Computed values

According to r2SCAN, tetragonal NaBa2H5 (space group No. 107) has a density of 3.62 g/cm³, an energy above competing phases of 52 meV/atom and a cohesive energy of 2.60 eV/atom. At the r2SCAN level, hexagonal BaSrCu4 (space group No. 191) shows a density of 5.73 g/cm³, an energy above competing phases of 41 meV/atom, a cohesive energy of 3.24 eV/atom and a states at Fermi level of 0.49 per eV per atom. According to r²SCAN+D4, monoclinic LuBiO2Cl2 (space group No. 11) has a formation energy of -2.45 eV per atom. At the r²SCAN+rVV10 level, a (101)-oriented surface of tetragonal Ba2Bi (space group No. 139) shows a work function of 2.28 eV. At the HSE06 defect energies in mass action level, GaSe:Cd ([Cd] = 10^17 cm⁻³, growth temperature 750 °C, anion share 1) shows a log10 of the holes per cm³ of 15.79, a log10 of the compensating charge per cm³ of 14.04, a log10 of the solubility per cm³ of 16.74 and a supersaturation of 0.0967 eV. At the r2SCAN level, tetragonal RhIn3 (space group No. 136) shows a density of 8.37 g/cm³, an energy above competing phases of -47 meV/atom, a cohesive energy of 3.55 eV/atom and a states at Fermi level of 0.19 per eV per atom. At the r2SCAN level, orthorhombic Ti2VSi5Sb (space group No. 59) shows a volume of 14.9 Å³ per atom. At the VASP (PBE) level, tin in silver at −1.5 GPa and 620 °C (remark: positive pressure is hydrostatic tension) shows a solute-vacancy binding energy of 0.265 eV, an exchange barrier of 0.463 eV, an attempt frequency of 1.90 THz and a log10 of the solute's D in cm²/s of -9.828. At the r2SCAN level, alpha-quartz SiO2 (space group P3121) shows a calculated band gap of 6.59 eV. As measured, it has a band gap of 9.3 eV (quartz, single crystal, 298 K, indirect). At the r²SCAN+rVV10 level, 2H-tantalum(IV) telluride (space group No. 194) (remark: the magnetic order is undecided) shows a net magnetic moment of 0.25 μB per atom. According to PBEsol, monoclinic AgCuZnCl4 (space group No. 7) has a density of 3.84 g/cm³. According to B3LYP-D3(BJ), SnEt2(NMe2)2, 200 °C has a saddle energy on oxide of -0.72 eV and a reaction energy on oxide of -0.79 eV.